## thermal ALD cycle WF6/purge/NH3/purge/H2/purge for W growth on W(110), doses: 10 Pa for 2 s then 100 Pa for 10 s then 100 Pa for 10 s, with 5 s purges
a mean-field microkinetic model on rev-vdW-DF2 (worse than guessing on published processes) results
remark: this model missed its lab check; saturation is unsure, as dense layers rebuild the surface; no growth of W; that may be false, as this functional puts deposition too far uphill
net GPC (W, 100 °C): 0.00 atoms/nm²
net GPC (W, 200 °C): 0.043 atoms/nm²